Q: What does ωB97X-D3(BJ) give for gaseous VCp2⁺ (triplet, cation of: bis(cyclopentadienyl)vanadium)?
A: The Hirshfeld atomic charge of V is 0.40 e, the Hirshfeld charge per Cp ligand is 0.30 e, the integrated spin density on the V atom (Hirshfeld partitioning) is 1.90 and the Hirshfeld spin population on each cyclopentadienyl ligand is 0.05.